First-principles data

Crystal; Case; Theory; Remark; Result
Ni(CH2CHCH) adsorbed on the Al-terminated Ni2Al3(10-11) surface; -; RPBE//rev-vdW-DF2; the same calculation in rev-vdW-DF2 missed its lab check; formation energy relative to Ni(s), CH4(g) and H2(g) 2.66 eV
gaseous Y(NH2)(OEt)2⁺; doublet, cation of: amidodiethoxoyttrium; ωB97X-D3(BJ); -; "yttrium–nitrogen distance 2.469 Å; center–ligand internuclear distance R(Y–O) 1.962 Å; minimum bond angle θ(N–Y–O) 101 °; largest nitrogen–yttrium–oxygen bond angle 102 °; O–Y–O angle 118 °"
pristine monoclinic HfO2(001); "surface Hf atom (bonded to 6 O; 0.8 Å below the adsorbate-free surface's top heavy atom) beside intact adsorbed AlMe2Cl, adsorption density 0.95 nm⁻²"; HSE06 ΔSCF on r2SCAN+rVV10 geometries; "its lab check passed, but had no case like this; the surface is metastable, as it has a lower form; its calibration, in a metal, may not carry over; a bond of the surface opens; less sure for a transition metal in a compound"; Hf 4f7/2 binding energy (referenced to the vacuum level of the adsorbate-free surface, calibrated to one measured line) 22.11 eV
clean Ru(0001); loss peak (mostly the C-H stretch of CH3 bonded to Ru and Si) in the infrared difference spectrum (after less before, reacting groups only, field normal to the surface, 20 cm-1 line width) of the step Cl* + SiMe3* → SiMe3Cl (earlier: SiMe3Cl dissociates at its bond to Cl), supercell cross-section 1.0 nm²; r2SCAN+rVV10; "not checked against measurements; the product may have lower forms"; loss of infrared intensity per cell, expressed as that of a single line of equal height 5.0 km/mol